{"formula": "BaAg4Sb2", "sg": "P42/mnm", "xc": "PBEsol", "electronic DOS in a window of about ±0.4 eV centered on the Fermi energy [states/eV per atom]": 0.255}
{"formula": "CaLaCo4", "sg": "F-43m", "xc": "PBEsol", "electronic DOS in a window of about ±0.4 eV centered on the Fermi energy [states/eV per atom]": 1.373, "spin polarization near E_F [%]": -50.65, "largest local magnetic moment (spin contribution) [μ_B]": 0.832}
{"formula": "W₂IrCo", "sg": "P4/mmm", "case": "nickel replacing cobalt, 1 out of 8", "xc": "HSEsol", "electronic DOS in a window of about ±0.4 eV centered on the Fermi energy [states/eV per atom]": 0.358}
{"formula": "Zr₄AuSnC₂", "sg": "P6̄m2", "case": "neutral carbon vacancy, simulation box of 32 atoms", "xc": "PBEsol", "electronic DOS in a window of about ±0.4 eV centered on the Fermi energy [states/eV per atom]": 0.551}
{"formula": "Hf₂ZrIrAu₂Al₃", "sg": "Amm2", "case": "titanium replacing zirconium, 1 out of 4", "xc": "optB86b-vdW", "electronic DOS in a window of about ±0.4 eV centered on the Fermi energy [states/eV per atom]": 0.572}
{"formula": "LaIn₂Sn", "sg": "P4/mmm", "case": "cadmium replacing indium, 1 out of 16", "xc": "r²SCAN", "electronic DOS in a window of about ±0.4 eV centered on the Fermi energy [states/eV per atom]": 0.481}
{"formula": "TaPt", "sg": "Pmma", "case": "neutral antisite platinum on the tantalum sublattice (site 1 of 2), simulation box of 24 atoms", "xc": "r2SCAN+SOC", "electronic DOS in a window of about ±0.4 eV centered on the Fermi energy [states/eV per atom]": 0.584}
{"formula": "Ta₂GaC MAX phase", "case": "tin replacing tantalum, 1 out of 16", "xc": "PBEsol", "electronic DOS in a window of about ±0.4 eV centered on the Fermi energy [states/eV per atom]": 0.368}
{"formula": "Sc2InAlC", "sg": "P4/mmm", "case": "Cd substituting for In, 1 in 6", "xc": "HSE06", "electronic DOS in a window of about ±0.4 eV centered on the Fermi energy [states/eV per atom]": 0.212}
{"formula": "ScTiCu4GaAl", "sg": "P4/mmm", "xc": "LDA", "electronic DOS in a window of about ±0.4 eV centered on the Fermi energy [states/eV per atom]": 0.319}
{"formula": "Ti₃CrC₄", "sg": "R3̄m", "case": "neutral carbon vacancy (next to 3 Cr and 3 Ti), simulation box of 32 atoms", "xc": "r²SCAN", "electronic DOS in a window of about ±0.4 eV centered on the Fermi energy [states/eV per atom]": 0.333, "spin polarization near E_F [%]": 36.20, "net spin magnetic moment per cell [μ_B]": 6.743, "largest local magnetic moment (spin contribution) [μ_B]": 1.877}
{"formula": "VAu6Cu", "sg": "Pmmm", "case": "Ag substituting for Cu, 1 in 4", "xc": "HSE06", "electronic DOS in a window of about ±0.4 eV centered on the Fermi energy [states/eV per atom]": 0.322, "net spin magnetic moment per cell [μ_B]": 0.000, "largest local magnetic moment (spin contribution) [μ_B]": 2.622}
{"formula": "BaPbTiNbO₆", "sg": "I4/mmm", "xc": "rMS-RPBEl", "electronic DOS in a window of about ±0.4 eV centered on the Fermi energy [states/eV per atom]": 0.240}
{"formula": "MnCo₃Se₄", "sg": "P4̄3m", "case": "neutral manganese vacancy, simulation box of 32 atoms", "xc": "PBEsol", "electronic DOS in a window of about ±0.4 eV centered on the Fermi energy [states/eV per atom]": 0.923, "net spin magnetic moment per cell [μ_B]": 0.000, "largest local magnetic moment (spin contribution) [μ_B]": 0.000}
{"formula": "Ta₈V", "sg": "I4/mmm", "case": "hafnium replacing tantalum (14-fold site), 1 out of 24", "xc": "HSE06", "electronic DOS in a window of about ±0.4 eV centered on the Fermi energy [states/eV per atom]": 1.174}
{"formula": "MgSc₂InN", "sg": "P4/mmm", "case": "neutral indium vacancy, simulation box of 30 atoms", "xc": "PBEsol", "electronic DOS in a window of about ±0.4 eV centered on the Fermi energy [states/eV per atom]": 0.384}